Calculated properties

Crystal & Space group & Case & Theory & Result \\
\hline
Ca$_{2}$As (calcium arsenide) & I4/mmm, tetragonal & (101) surface, Ca-terminated, with As beneath & r2SCAN+rVV10 & E$_{vac}$ − E$_{F}$ 2.26 eV \\
Sc0.923Al0.077N & Fm-3m & random alloy & DFT (r2SCAN) & V/N 11.2 Å^3/atom \\